DFT results

a-HfO2/a-In2O3 interface with a nearby oxygen vacancy, 3.7 Å into the amorphous In2O3 from interface 1, at a site bonded to 3 In by HISS (remark: one site in one model; one charge is only metastable; the glass itself may hold the carrier; a lower structure may be missing; the same calculation in HSE06 missed its lab check) => transition level above valence band of amorphous In2O3 (+2/+1) 3.01 eV